Calculated properties

[r2SCAN+rVV10] BaSCl [No. 71]: nearest neighbours (S–S) = 2.13 Å, nearest neighbours (Ba–Cl) = 3.12 Å
[r2SCAN meta-GGA] Li2Pd3Ge [No. 164]: nearest neighbours (Li–Pd) = 2.55 Å, nearest neighbours (Pd–Ge) = 2.56 Å
[r2SCAN meta-GGA] PmOCl [P4/nmm]: nearest neighbours (Pm–O) = 2.32 Å, nearest neighbours (Pm–Cl) = 3.09 Å
[r2SCAN+rVV10] AsTe [No. 2]: nearest neighbours (As–As) = 2.48 Å, nearest neighbours (As–Te) = 2.64 Å
[r2SCAN meta-GGA] Nb13Rh3 [No. 38]: nearest neighbours (Nb–Rh) = 2.69 Å, nearest neighbours (Nb–Nb) = 2.77 Å
[r2SCAN+rVV10] La6Rh2IrTe3 [No. 12]: nearest neighbours (La–Ir) = 2.92 Å, nearest neighbours (La–Rh) = 2.94 Å, nearest neighbours (La–Te) = 3.30 Å
[r2SCAN meta-GGA] Mg3Ru2 [No. 213]: nearest neighbours (Ru–Ru) = 2.54 Å, nearest neighbours (Mg–Ru) = 2.80 Å
[r2SCAN meta-GGA] VCrIr6 [No. 187]: nearest neighbours (Cr–Ir) = 2.65 Å, nearest neighbours (V–Ir) = 2.66 Å
[r2SCAN+rVV10] RbAmSe4 [No. 125]: nearest neighbours (Se–Se) = 2.39 Å, nearest neighbours (Am–Se) = 3.03 Å, nearest neighbours (Rb–Se) = 3.52 Å
[r2SCAN meta-GGA] MgZrPtGa [No. 216]: nearest neighbours (Mg–Pt) = 2.84 Å, nearest neighbours (Zr–Ga) = 2.84 Å, nearest neighbours (Zr–Pt) = 2.84 Å
[r2SCAN meta-GGA] SrPt3Cu2 [No. 191]: nearest neighbours (Pt–Cu) = 2.58 Å, nearest neighbours (Sr–Cu) = 3.13 Å
[r2SCAN meta-GGA] Na3TmY2S6 [No. 12]: nearest neighbours (Tm–S) = 2.71 Å, nearest neighbours (Y–S) = 2.74 Å, nearest neighbours (Na–S) = 2.90 Å
[r2SCAN meta-GGA] MnFe3B4 [No. 25]: nearest neighbours (B–B) = 1.78 Å, nearest neighbours (Fe–B) = 2.16 Å, nearest neighbours (Mn–B) = 2.16 Å
[r2SCAN+rVV10] CsZnNpTe3 [No. 63]: nearest neighbours (Zn–Te) = 2.64 Å, nearest neighbours (Np–Te) = 3.13 Å, nearest neighbours (Cs–Te) = 3.81 Å
[r2SCAN meta-GGA] BaAg2Sn3 [P6/mmm]: nearest neighbours (Ag–Sn) = 2.95 Å, nearest neighbours (Ba–Ag) = 3.68 Å
[r2SCAN meta-GGA] Sr3Au3In8 [No. 71]: nearest neighbours (Au–In) = 2.77 Å, nearest neighbours (Sr–Au) = 3.27 Å, nearest neighbours (Sr–In) = 3.47 Å